{"formula": "molybdenite (molybdenum disulphide)", "sg": "P63/mmc", "case": "Al at an interstitial site (Al(i))", "xc": "HSE06", "remark": "a lower state may be missing; this method missed its lab check on levels", "zero-phonon energy for electron capture at a centre of charge +2 [eV]": 1.00, "reorganization energy for electron capture by the q = +2 defect [eV]": 0.02, "peak photon energy emitted if electron capture by the +2 charge state is radiative [eV]": 0.98, "spectral width of the emission at room temperature (e⁻ capture, initial q = +2) [eV]": 0.08}
{"formula": "hydrogenated amorphous silicon carbonitride (SiCN:H) with 39% H (modelled as Si36N22C28H54)", "case": "reaction Si-C + HF → Si-F + H-C of one molecule with one Si-C bond, at one 1.89 Å bond picked for a low product, with the attacked Si bonded to 1 H, 1 N and 2 C, and the leaving C to 1 H and 3 Si at angles of 90°, 110° and 146° to the bond, with the molecule beside it, before it reacts", "xc": "r2SCAN+rVV10", "remark": "the glass is a bond-switching model", "atoms-in-molecules (AIM) charge on the Si undergoing attack [e]": 2.83, "partial charge (Bader) on the leaving C [e]": -2.12, "Bader charge q of the F from the incoming molecule [e]": -0.79, "atoms-in-molecules (AIM) net charge of the transferred hydrogen [e]": 0.71}